DFT results

* amorphous InGaZnO₄ with a low mass density of 5.53 g cm⁻³, Ga atom (bonded to 4 O at 1.76 to 1.93 Å), defect-free, quenched sample 7: DFT-r2SCAN (remark: such values missed their lab check; a learned potential made the glass) NQCC C_Q for Ga-71 -27.1 MHz, asymmetry η_Q of the quadrupole coupling tensor 0.34
* amorphous Ga2O3, Ga atom (bonded to 4 O at 1.82 to 1.90 Å) (the higher in coupling of 2 such), defect-free, quenched sample 1: DFT-r2SCAN (remark: such values missed their lab check; a learned potential made the glass) NQCC C_Q for Ga-71 16.9 MHz, asymmetry η_Q of the quadrupole coupling tensor 0.80
* amorphous In-Ga-Zn oxide (In:Ga:Zn = 4:2:3), Ga atom (bonded to 4 O; 3.17 Å from the defect) at an O vacancy (charge +2; the missing O was bonded to 1 In, 2 Ga and 1 Zn; nearest metals In at 2.2 Å, Ga at 2.2 Å, Ga at 2.4 Å, Zn at 3.1 Å and Ga at 3.2 Å): HSE06 on r2SCAN geometries (remark: such values missed their lab check; a learned potential made the glass; the structure isn't a minimum in HSE06) NQCC C_Q for Ga-71 30.2 MHz
* amorphous In-Ga-Zn oxide (In:Ga:Zn = 1:3:2), Ga atom (neighbours O at 1.90, 1.95, 1.98 and 2.03 Å; H at 1.69 Å; nearest metal Zn at 2.82 Å; 1.69 Å from the defect) at an O vacancy holding one H (charge -1; as H on metal; the missing O was bonded to 1 Ga and 3 Zn; nearest metals Ga at 1.6 Å, Zn at 1.6 Å, Ga at 2.0 Å, Ga at 3.2 Å and Ga at 3.3 Å): DFT-r2SCAN (remark: such values missed their lab check; a learned potential made the glass; it may ionize in a larger cell; metals trap two of the electrons, and in HSE06 such forms are almost never as stable as charge +1) NQCC C_Q for Ga-71 -20.0 MHz, asymmetry η_Q of the quadrupole coupling tensor 0.78
* amorphous In-Ga oxide (In:Ga = 2:1), Ga atom (bonded to 5 O; to 4 O without the defect; 3.54 Å from the defect) at an O vacancy holding one H (charge -1; as H on metal; the missing O was bonded to 3 In and 1 Ga; nearest metals In at 1.7 Å, Ga at 2.2 Å, In at 2.2 Å, Ga at 2.5 Å and Ga at 3.5 Å): DFT-r2SCAN (remark: such values missed their lab check; a learned potential made the glass; metals trap two of the electrons, and in HSE06 such forms are almost never as stable as charge +1) NQCC C_Q for Ga-71 -17.4 MHz, asymmetry η_Q of the quadrupole coupling tensor 0.82
* a-In–Ga–Zn–O with cation ratio In:Ga:Zn = 1:3:6, Ga atom (with a share of the trapped electrons; neighbours O at 1.86, 1.93 and 1.95 Å; nearest metal Ga at 2.50 Å; 1.68 Å from the defect) at an O vacancy (charge 0; the missing O was bonded to 2 Ga and 1 Zn; nearest metals Ga at 1.3 Å, Ga at 1.7 Å, Zn at 2.3 Å, Ga at 3.1 Å and Zn at 3.1 Å): HSE06 on r2SCAN geometries (remark: such values missed their lab check; a learned potential made the glass) NQCC C_Q for Ga-71 -25.2 MHz, asymmetry η_Q of the quadrupole coupling tensor 0.17
* amorphous In-Ga mixed oxide with a molar In-to-Ga ratio of 1:5, Ga atom (bonded to 4 O; 2.94 Å from the defect) at interstitial H (charge +1; as a hydroxyl; nearest metals Ga at 2.4 Å, Ga at 2.5 Å, In at 2.5 Å, Ga at 2.8 Å and Ga at 2.9 Å): LAK on r2SCAN geometries (remark: such values missed their lab check; a learned potential made the glass) NQCC C_Q for Ga-71 19.9 MHz
* a-In–Ga–Zn–O with cation ratio In:Ga:Zn = 2:2:1, Ga atom (bonded to 4 O; 3.99 Å from the defect) at interstitial H (charge -1; as H on metal; nearest metals In at 1.8 Å, Ga at 2.7 Å, In at 2.9 Å, Ga at 3.3 Å and Ga at 3.7 Å): HSE06 on r2SCAN geometries (remark: such values missed their lab check; a learned potential made the glass; usually not the lowest form at this charge; includes a lasting rearrangement of the glass) NQCC C_Q for Ga-71 16.7 MHz